DFT results

When SrCsH2F (space group P4/mmm, no. 123) (in the CsCaH2F lattice) is calculated with r2SCAN+D3(BJ)-ATM (remark: without LO-TO splitting), the ω_max(Γ) is 1342 cm^-1.

When Ga3AlZn4Y2 (space group C222, no. 21) is calculated with DFT-PBEsol, the isotropic aggregate V_P is 4.970 km/s, the polycrystalline transverse sound velocity is 2.858 km/s and the elastic Debye temperature θ_D is 363.4 K.

We ran SevenNet-l3i5 (machine-learned potential) on LiZnP (space group F-43m) (-2% biaxial strain in the (111) plane) and found that its E_strained − E_unstrained is 6.067 meV atom⁻¹ and its average in-plane stress (tensile positive) is -3.165 GPa.

When Al3AsSb2 (space group P-4m2, no. 115) (in the Ga3AsSb2 lattice) is calculated with DFT-r2SCAN, the mean distance to the closest neighbouring atom is 2.570 Å and the mean Al-site bond distance (CN = 4) is 2.591 Å.

We ran PET-OMat-S (machine-learned potential) on V4N (space group Cmmm, no. 65) and found that its mean atomic volume is 11.9 Å3/atom.

When InPt2Zn (space group Pmm2, no. 25) (+1% (010) biaxial strain) is calculated with DFT-HSE06, the calculated band gap E_g is 0.00 eV.

We ran DFT-r2SCAN on In2Ni4ScLa (space group P-6m2, no. 187) and found that its electronic density of states near the Fermi level (within about 0.2 eV) is 0.649 states/eV per atom.

When YCuW2O8 (space group P-1) is calculated with MACE-MPA-0 (machine-learned potential) (remark: without LO-TO splitting), the ω_max(Γ) is 849 cm^-1.

We ran r2SCAN+D3(BJ)-ATM on MoAl2Sr2BaO9 (space group P-3m1, no. 164) and found that its mean atomic volume is 11.6 Å3/atom.

We ran r2SCAN+SOC on SnCuAg (space group Amm2, no. 38) and found that its electronic density of states near the Fermi level (within about 0.2 eV) is 0.308 states/eV per atom and its average band velocity magnitude at E_F is 10.20 10⁵ m/s.

When zinc blende magnesium selenide (+1.2% (111) biaxial strain) is calculated with DD-r2SCANH, the calculated direct gap E_g,dir is 4.422 eV. In the lab, unstrained MgSe (zincblende, F-43m) shows a band gap of 4.0 eV.

When Cu2TiMg (space group P4/mmm, no. 123) is calculated with DFT-PBEsol, the net magnetization is 0.09 Bohr magnetons per atom.

We ran WC on barium yttrium tantalate (space group C2/m, no. 12) (remark: without LO-TO splitting) and found that its ω_max(Γ) is 810 cm^-1.

We ran SevenNet-0+D3(BJ) (machine-learned potential) on BaS2O6 (space group R3, no. 146) (in the CaS2O6 lattice) and found that its lowest Γ-point phonon frequency excluding acoustic modes (imaginary reported as negative) is 47.15 cm^-1.

We ran r2SCAN0 on indium gallium zinc oxide (space group R3m, no. 160) (applied [0001]–[11-20] shear of +4.5%) and found that its calculated band gap E_g is 3.99 eV. Experiment gives unstrained InGaZnO4 (R-3m) a band gap of 3.5 eV (single crystal).

When RbLi5H4At2 (space group C222) is calculated with DFT-r2SCAN, the theoretical density is 4.046 g cm⁻³, the mean distance to the closest neighbouring atom is 2.291 Å, the a-axis lattice constant is 6.201 Å, the b is 11.20 Å, the c lattice constant is 6.433 Å and the mean Rb-site bond distance (CN = 4) is 2.723 Å.